Calculated properties

Crystal & Case & Functional & Remark & Core-level Rh 3d5/2 binding energy (from the Fermi level, calibrated to one measured line) [eV] & Core-level Rh 3d5/2 binding-energy shift (relative to the substrate's own line) [eV] & Initial-state part of the Rh 3d5/2 shift (relative to the substrate's own line) [eV] & Final-state (screening) part of the Rh 3d5/2 shift (relative to the substrate's own line) [eV] \\
\hline
bare Rh(111) surface & surface Rh atom (bonded to H and 9 Rh, and to Si of the adsorbate; 0.1 Å above the adsorbate-free surface's top heavy atom; one of 6 alike) beside reacted trisilylamine (split into H3NSi3 (on Rh) and 6 × H (on Rh)), coverage = 1.01/nm2 & r2SCAN ΔSCF on r2SCAN+rVV10 geometries & its lab check passed, but had no case like this; other products may be lower & 307.12 & -0.10 & -0.40 & 0.30 \\